m-hafnium oxide, (Ta<sub>Hf</sub>–Ca<sub>Hf</sub>) defect complex, charge 0, spin 1/2, about C1 symmetry, nucleus: O with 1 O at 2.12 Å and 4 Hf at 2.21 to 2.36 Å, 2.12 Å from the atom with the most spin | r2SCAN on HSE06 geometries (remark: this charge is never the stable one) | electric quadrupole interaction constant eQV_zz/h of O-17: -5.65 MHz | Voronoi atomic spin population ρ: 0.365 electrons